stannite-type copper zinc germanium sulfide, bismuth dopant on a zinc site, 1 in 4 by r2SCAN -> ΔE<sub>sub</sub> 3.30 eV
MnFeAs [F-43m] by PET-OMat-S (machine-learned potential) (remark: without LO-TO splitting) -> highest Γ-point phonon frequency 281 cm^-1